Calculated properties

| compound | space group | system | functional | remark | E_vac − E_VBM [eV] | expt. |
|---|---|---|---|---|---|---|
| Ga4NP2As | Cm, No. 8 | (010)-oriented surface, 7.4 Å thick film | HSE06 | - | 5.90 | - |
| Mo3S3SeTe2 | Cm, No. 8 | isolated sheet, 2L | vdW-DF3-opt1 | doubtful | 4.25 | - |
| SrZnO2 | Pna21, No. 33 | (010)-oriented surface, 10.8 Å thick film | vdW-DF-cx | - | 3.81 | - |
| ScOI | - | isolated sheet | optB88-vdW | - | 5.93 | - |
| InPO4 | I-4, No. 82 | (100)-oriented surface, 7.8 Å thick film | r²SCAN | - | 8.63 | - |
| Ag2Se | Pnma, No. 62 | (010)-oriented surface, 9.6 Å thick film | rVV10 | - | 5.38 | - |
| GaSe | - | substitutional S on the Se site (S_Se) (site 1 of 3) in a sheet, 1 out of 18 | PBEsol | - | 5.57 | - |
| YHBrI | P63mc, No. 186 | isolated sheet, 2L | optB88-vdW | doubtful | 6.07 | - |
| ZnO | Pnma, No. 62 | (100)-oriented surface, 19.8 Å thick film | HSE06 | - | 6.76 | ZnO (P63mc): ionisation energy 7.92 eV |
| Ge6SiC | R3m | (11-20) surface, 7.6 Å film | PBEsol | - | 4.68 | - |
| WMoSSe3 | P2/m | sheet, 1 layer | HISS | doubtful | 5.72 | - |
| MgCd4O5 | I4/m, No. 87 | (001)-oriented surface, 6.9 Å thick film | r²SCAN+D3(BJ) | - | 4.98 | - |
| Bi2SSe2 | R3m, No. 160 | isolated sheet, 3L | r²SCAN+D3(BJ) | doubtful | 6.38 | - |
| AlOCl | - | neutral Cl vacancy (V_Cl) in a sheet, 24-atom host supercell | HLE17 | doubtful | 7.82 | - |
| Mo3S5Te | Cm, No. 8 | isolated sheet, 2L | r²SCAN+D3(BJ) | doubtful | 4.58 | - |
| CuZnAs | F-43m, No. 216 | (110)-oriented surface, 4.1 Å thick film | PBEsol | - | 3.74 | - |